r2SCAN gives trigonal Mg7In4Sn (P-3m1) a theoretical electronic band gap E_g with SOC included of 0.00 eV.
r2SCAN gives WPd4Pt4 (I4/mmm) a theoretical electronic band gap E_g with SOC included of 0.00 eV.
r2SCAN gives orthorhombic Sc5Sb2P (Pnma) a theoretical electronic band gap E_g with SOC included of 0.00 eV.
HSE06 gives orthorhombic Y4CTe3 (Cmmm) a theoretical electronic band gap E_g with SOC included of 0.00 eV.
HSE06 predicts that tetragonal Sr2TaPt7P3 (I-4m2) has a theoretical electronic band gap E_g with SOC included of 0.00 eV.
r2SCAN predicts that orthorhombic InSn5 (Cmmm) has a theoretical electronic band gap E_g with SOC included of 0.00 eV.
r2SCAN gives orthorhombic Ta5NiRu6 (Immm) a theoretical electronic band gap E_g with SOC included of 0.00 eV.
HSE06 predicts that YCuMg30O32 (P4/mmm) has a theoretical electronic band gap E_g with SOC included of 3.34 eV.
r2SCAN predicts that tetragonal BaAuZn2P (I4mm) has a theoretical electronic band gap E_g with SOC included of 0.00 eV.
HSE06 predicts that triclinic Zn3Mn2Ta6O20 (P1) has a theoretical electronic band gap E_g with SOC included of 3.01 eV.
r2SCAN predicts that FePd2Au2 (I4/mmm) has a theoretical electronic band gap E_g with SOC included of 0.00 eV.
r2SCAN predicts that tetragonal Ag9Ga2Sn (P4/mmm) has a theoretical electronic band gap E_g with SOC included of 0.00 eV.
r2SCAN predicts that orthorhombic Mg6PtSn2 (Immm) has a theoretical electronic band gap E_g with SOC included of 0.00 eV.
r2SCAN+rVV10 gives monoclinic Sn3SbSe6 (P21/m) a theoretical electronic band gap E_g with SOC included of 0.00 eV.
r2SCAN predicts that tetragonal LaAuZn2In (I-4m2) has a theoretical electronic band gap E_g with SOC included of 0.00 eV.
r2SCAN+rVV10 gives tetragonal SrLa2Sb2 (P4/mbm) a theoretical electronic band gap E_g with SOC included of 0.00 eV.
HSE06 gives ZrTaN (P4/nmm) a theoretical electronic band gap E_g with SOC included of 0.00 eV.
r2SCAN predicts that tetragonal MoPt2Ag (P4/mmm) has a theoretical electronic band gap E_g with SOC included of 0.00 eV.
r2SCAN gives monoclinic Sr2Pt2Au (C2/c) a theoretical electronic band gap E_g with SOC included of 0.00 eV.
r2SCAN gives KSbO3-type Bi3Ir3O11 a theoretical electronic band gap E_g with SOC included of 0.00 eV.
In the lab, CeNi2Sn2 (CaBe2Ge2 type, P4/nmm) shows a band gap of 0 eV (a metal, no gap). r2SCAN predicts that tetragonal CeNi2Sn2 (I4/mmm) has a theoretical electronic band gap E_g with SOC included of 0.00 eV.
r2SCAN predicts that tetragonal Hf2MnRu (P4/mmm) has a theoretical electronic band gap E_g with SOC included of 0.00 eV.
HSE06 predicts that hexagonal AcPdSb (P63/mmc) has a theoretical electronic band gap E_g with SOC included of 0.00 eV.
r2SCAN predicts that trigonal K3Cu2HgF9 (P-3m1) has a theoretical electronic band gap E_g with SOC included of 0.00 eV.
r2SCAN+rVV10 predicts that monoclinic NaIn2UBr8 (P2/m) has a theoretical electronic band gap E_g with SOC included of 0.00 eV.
HSE06 predicts that orthorhombic Pt2RhSb (Cmmm) has a theoretical electronic band gap E_g with SOC included of 0.00 eV.
r2SCAN gives monoclinic Pd5Au (C2/m) a theoretical electronic band gap E_g with SOC included of 0.00 eV.
r2SCAN predicts that tetragonal neptunium diarsenide (P4/nmm) has a theoretical electronic band gap E_g with SOC included of 0.00 eV.
r2SCAN+rVV10 gives monoclinic Au5Ge2Te7 (C2) a theoretical electronic band gap E_g with SOC included of 0.00 eV.
r2SCAN gives cubic MnPt6Cu (Fm-3m) a theoretical electronic band gap E_g with SOC included of 0.00 eV.
HSE06 gives monoclinic Ra3Mg2Sb4 (C2/m) a theoretical electronic band gap E_g with SOC included of 0.00 eV.
r2SCAN gives orthorhombic Sr2Au5Ga4 (Fmmm) a theoretical electronic band gap E_g with SOC included of 0.00 eV.